Q: What does HSE06 + spin-orbit coupling give for p-type carriers in tetragonal BaSr2AlO4F (space group I4/mcm, tetragonal)?
A: The Seebeck coefficient at 300 K (doping 1e+18 per cm³) is 664 μV/K, the Seebeck coefficient at 300 K (doping 1e+19 per cm³) is 466 μV/K, the Seebeck coefficient at 300 K (doping 1e+20 per cm³) is 273 μV/K and the Seebeck coefficient at 300 K (doping 1e+21 per cm³) is 108 μV/K.

Q: What does HSE06 + spin-orbit coupling give for free carriers (electrons) in triclinic CaS2O3·6H2O (space group P-1, triclinic)?
A: The Seebeck coefficient at 300 K (doping 1e+18 per cm³) is -453 μV/K, the Seebeck coefficient at 300 K (doping 1e+19 per cm³) is -259 μV/K, the Seebeck coefficient at 300 K (doping 1e+20 per cm³) is -99 μV/K and the Seebeck coefficient at 300 K (doping 1e+21 per cm³) is -33 μV/K.

Task: estimate the r2SCAN+rVV10 result for trigonal Bi4SnTe7 (space group P-3m1, trigonal).
Answer: rms displacement along one axis at 0 K (Bi) 0.039 Å, rms displacement along one axis at 0 K (Sn) 0.045 Å and rms displacement along one axis at 0 K (Te) 0.041 Å

Task: estimate the r2SCAN + spin-orbit coupling result for trigonal SrMg2P2 (space group P-3m1, trigonal).
Answer: undoped conductivity over relaxation time (900 K) 0.00022 ×10¹⁸ per Ω m s

Q: What does r2SCAN + spin-orbit coupling give for free carriers (electrons) in tetragonal BaSr2Ti2O7 (space group I4/mmm, tetragonal)?
A: The highest power factor over relaxation time (300 K) is 9.8 ×10¹⁰ W/(m K² s), the highest power factor over relaxation time (600 K) is 21 ×10¹⁰ W/(m K² s) and the highest power factor over relaxation time (900 K) is 31 ×10¹⁰ W/(m K² s).

Task: estimate the DFT (r2SCAN) result for Ba3SrP2N6 (space group P-3m1) (remark: has imaginary modes; without LO-TO splitting).
Answer: highest zone-center phonon frequency 1089 cm⁻¹

Task: estimate the DFT (r2SCAN) result for majindeite (Mg2Mo3O8).
Answer: refractive indices for light polarised (across c) 2.986 and refractive indices for light polarised (along c) 1.885

Q: What does DFT (r2SCAN) give for Lu5Y3O12 (space group I212121) (at 300 K)?
A: The frequency below which heat is carried in 100 nm grains (50%) is 68 cm-1 and the frequency below which heat is carried in 100 nm grains (90%) is 127 cm-1.